Calculated properties

[r2SCAN+rVV10] TaS3 (C2/m): interband ε2 (0.5 eV) = 2.1, interband ε2 (0.75 eV) = 2.2, interband ε2 (1 eV) = 1.6, interband ε2 (1.25 eV) = 2.8, interband ε2 (1.5 eV) = 3.2, interband ε2 (2 eV) = 2.4
[r2SCAN] La2In3Sn3 (Pmmm): interband ε2 (0.5 eV) = 106, interband ε2 (0.75 eV) = 67, interband ε2 (1 eV) = 43, interband ε2 (1.25 eV) = 34, interband ε2 (1.5 eV) = 30, interband ε2 (2 eV) = 19
[r2SCAN] LaPtCu2Ga2 (Cmmm, orthorhombic): interband ε2 (3 eV) = 11, interband ε2 (5 eV) = 9.2
[r2SCAN] Pd2Al13 (P-1): interband ε2 (3 eV) = 15, interband ε2 (5 eV) = 4.4
[r2SCAN] Ca2Au3Sn2 (R-3m, rhombohedral): interband ε2 (3 eV) = 8.3, interband ε2 (5 eV) = 6.6
[r2SCAN] Pd6Cu5Si (Cmmm, orthorhombic): interband ε2 (0.5 eV) = 52, interband ε2 (0.75 eV) = 43, interband ε2 (1 eV) = 37, interband ε2 (1.25 eV) = 34, interband ε2 (1.5 eV) = 28, interband ε2 (2 eV) = 17
[r2SCAN] ZrIr2Zn (Fm-3m): interband ε2 (3 eV) = 17, interband ε2 (5 eV) = 14
[r2SCAN+rVV10] BaPtAuSb2 (P21/m, monoclinic): interband ε2 (3 eV) = 11, interband ε2 (5 eV) = 7.4
[r2SCAN] TlTi5Se8 (C2/m): interband ε2 (0.5 eV) = 32, interband ε2 (0.75 eV) = 16, interband ε2 (1 eV) = 12, interband ε2 (1.25 eV) = 7.6, interband ε2 (1.5 eV) = 6.5, interband ε2 (2 eV) = 7.7
[r2SCAN] NbNi15Sn4 (P4/mmm, tetragonal): interband ε2 (3 eV) = 13, interband ε2 (5 eV) = 8.2
[r2SCAN] WRuZn (P4/nmm, tetragonal): interband ε2 (0.5 eV) = 15, interband ε2 (0.75 eV) = 22, interband ε2 (1 eV) = 24, interband ε2 (1.25 eV) = 31, interband ε2 (1.5 eV) = 41, interband ε2 (2 eV) = 27
[r2SCAN] TiIrZn (P-3m1, trigonal): interband ε2 (0.5 eV) = 45, interband ε2 (0.75 eV) = 41, interband ε2 (1 eV) = 32, interband ε2 (1.25 eV) = 30, interband ε2 (1.5 eV) = 32, interband ε2 (2 eV) = 26